Computed values

Nb_4/hydroxylated α-Al2O3(0001) with 15.3 μ-OH per nm², energetically best mounded or standing shape by r2SCAN+rVV10 → shortest Nb-Nb distance within the cluster 2.26 Å, shortest distance to a surface O atom 2.22 Å, net Bader charge on the cluster 0.27 e, net Hirshfeld spin moment on the cluster 0.1 μB, adhesion energy against the free cluster frozen in this shape (positive if bound) 2.86 eV